DFT results

crystal; symmetry; method; modulus of elasticity in shear [GPa]; Young's modulus (Y) [GPa]
Al3 Ni4 Si1; R3; r²SCAN; 96; 244